Simulation summary

HSE06 predicts that substitutional Bi on the Sn site in rutile tin(IV) oxide (lowest formation energy configuration for each q) (remark: not checked against measurements) has a change in defect formation energy at -1.5% volumetric strain under hydrostatic deformation, charge state +1, Fermi level at the VBM of 55 meV, a change in defect formation energy at +1.5% volumetric strain under hydrostatic deformation, charge state +1, Fermi level at the VBM of -54 meV, a formation energy at -2% (001) biaxial strain relative to the unstrained crystal, charge state +1, Fermi level at the valence band maximum of 42 meV, a formation energy at +2% (001) biaxial strain relative to the unstrained crystal, charge state +1, Fermi level at the valence band maximum of -60 meV, a ΔE_f (q = +1, E_F = E_VBM) at -1% strain under uniaxial stress along [100] of 2 meV and a ΔE_f (q = +1, E_F = E_VBM) at +1% strain under uniaxial stress along [100] of -8 meV.
r2SCAN+rVV10 predicts that the reaction H2S(g) → S(surface) + H2(g) on initially unpassivated rhodium (100) surface with sulfur adsorbed to an areal density of 13.9 atoms/nm² (lateral cell area of 1.15 nm²) (remark: this method missed its lab check; a rebuilt layer, which a real surface needn't reach; its electronic state is in doubt; r2SCAN+rVV10's magnetism here may be an artefact) has an average reaction energy from zero to this coverage of -1.66 eV.
r2SCAN ΔSCF on HSE06 geometries gives a C atom (bonded to 1 C at 1.61 Å and 3 Si at 1.89 to 1.94 Å; 1.3 Å from the defect's centre; 1.2 Å into the 4H-SiC from the interface at the Si face (0001) of 4H-SiC) at a regular C-C bond with added 2 H (charge 0; 0.6 Å into the 4H-SiC from the interface at the Si face (0001) of 4H-SiC) in a stack of model 4 of SiO₂ on polar 4H-SiC surfaces (remark: atoms' shifts narrowly missed their lab check; one small model of the interface; the named bond stays whole, and another breaks) a shift in the carbon 1s core-electron binding energy from its mean inside the pristine 4H-SiC of 0.72 eV.
r2SCAN+rVV10 gives a short-circuited Ni(001)/Hf₀.₅Zr₀.₅O₂(001)/Ni(001) capacitor with the film in the ferroelectric Pca2_1 phase (6 cation planes in the ordered alloy film, lattice mismatch taken up by straining the fcc nickel, sharp-interface monodomain model, polarization relative to the cubic fluorite parent) (remark: not checked against measurements) a minimum principal strain of the electrode matched to the film (tensile positive) of -3.2 % and a higher principal misfit strain in the electrode fitted to the film (+ tensile, − compressive) of 0.8 %.
HSE06 predicts that interstitial H near the pseudomorphic Al₀.₅Ga₀.₅N/GaN(0001) interface (0.1 Å into the Al0.5Ga0.5N from interface 2, the N face, (000-1), of GaN against Al0.5Ga0.5N, bonded to 1 Ga + 1 N at charge +1, bonded to 2 Al + 1 Ga at charge -1) (remark: one site in one model; a metastable level; this method missed its lab check) has an optical (vertical) defect level for charge 0 → -1, referenced to the valence band edge of GaN of 2.99 eV, a relaxation energy after the vertical transition from charge 0 to -1 of 1.22 eV, an optical (vertical) defect level for charge -1 → 0, referenced to the valence band edge of GaN of 0.73 eV, a relaxation energy after the vertical transition from charge -1 to 0 of 1.04 eV and a configuration-coordinate difference ΔQ between the 0 and -1 charge states of 1.8 amu^½ Å.
PBEsol on rescaled r2SCAN geometries predicts that a self-supporting film (orientation (110), thickness 0.48 nm) of zirconium disilicide in Cmcm ([1-10] transport at 300 K, 8-atomic-layer slab with two Si-terminated surfaces, each cleaved 0.37 Å above the underlying Si layer) (remark: not checked against measurements; partly reconstructed from the ideal cut) has a ballistic conductance per width G/W at -0.2 eV relative to the Fermi level of 1.67 G₀/nm, a ballistic conductance per width G/W at -0.1 eV relative to the Fermi level of 1.66 G₀/nm, a ballistic conductance per width G/W at +0.1 eV relative to the Fermi level of 2.24 G₀/nm and a ballistic conductance per width G/W at +0.2 eV relative to the Fermi level of 2.32 G₀/nm.
r2SCAN+rVV10 + harmonic transition-state theory on rescaled r2SCAN geometries and vibrations gives F diffusing interstitially in Ta₄N₅ in I4/m (migration through the N site with F kicking out its occupant, in the [001] direction of maximum diffusivity, 1 bar F₂ atmosphere, extrapolated from infinite dilution without compound formation) (remark: not checked against measurements; one hop wasn't confirmed by a DFT saddle, so a barrier may be higher) a log10 P (permeability in atoms/m/s, T = 100 °C) of -22.3, a log10 P (permeability in atoms/m/s, T = 400 °C) of -4.2 and a log10 P (permeability in atoms/m/s, T = 800 °C) of 4.3.
PBEsol on HSE06 geometries gives F on O's site next to F on O's site in monoclinic ZrO2 in P21/c (charge +1, spin 1/2, on the O site with 3 Zr at a mean 2.09 Å and the O site with 3 Zr at a mean 2.09 Å, about C1 symmetry, nucleus: Zr with 7 O at 2.07 to 2.30 Å, 3.33 Å from the atom with the most spin) a Voronoi atomic spin population ρ of 0.058 electrons.
rev-vdW-DF2 gives an ordered monolayer of the silanetriol C11H27NO3Si (O-H* + R-Si(OH)3 → O-Si(OH)2R* + H2O, R = 11-aminoundecyl) on 4H-SiC(0001), with one OH on each top Si atom (remark: not checked against measurements; on the hexagonally stacked one of this polytype's two terraces; the silanes aren't cross-linked; a small difference, which magnifies errors) a reaction energy per additional molecule as coverage goes from 3.49 to 4.07 nm⁻² (negative if favourable) of -1.4 eV and a reaction energy per additional molecule as coverage goes from 4.07 to 4.88 nm⁻² (negative if favourable) of 1.9 eV.
r2SCAN ΔSCF on r2SCAN+rVV10 geometries gives a C atom (in C2H5N; bonded to 2 H and N, and to Ir of the surface) of the adsorbed product of the step NMe2* → MeN=CH2* + H* (earlier: NMe2 is adsorbed alone) on bare Ir(111) (coverage 0.98 per nm²) (remark: its lab check passed, but had no case like this; the product may have lower forms) a C 1s BE (vs. E_F, one-point calibration to experiment) of 283.99 eV.
HISS predicts that an interstitial H defect in the near-interface region of a HfO₂/SiO₂/Si₀.₇₅Ge₀.₂₅(001) stack with the Si₀.₇₅Ge₀.₂₅ strained to match Si (0.3 Å into the amorphous SiO2 from interface 4, the lower (001) face of Si0.75Ge0.25 against SiO2, bonded to 1 O at charge +1, bonded to 1 Si at charge -1) (remark: one site in one model; not converged with the cell's size; its depth differs with its charge; the same calculation in HSE06 missed its lab check) has a Fermi level position above the Si₀.₇₅Ge₀.₂₅ VBM where the stable charge state changes between +1 and -1 of 0.30 eV.
PBEsol ΔSCF on r2SCAN+rVV10 geometries gives a C atom (in C8H13Pt; bonded to H and 2 C; C-C 1.37 to 1.42 Å) of reacted Pt(MeCp)Me3 (split into C8H13Pt (on Ge and Si) and CH3 (on Si)) on adsorbate-free (100) surface of Si₀.₅Ge₀.₅ with p(2×2)-ordered tilted dimers (coverage = 0.82/nm2) (remark: not checked against measurements; one random arrangement of the alloy; other products may be lower; less sure, as electrons probably drifted into a level that the hole pulls down) a core-level C 1s binding-energy shift (relative to C bonded to H, 2 C and Pt in gaseous Pt(MeCp)Me3, C-C 1.43 Å, C-Pt 2.33 Å) of -0.82 eV.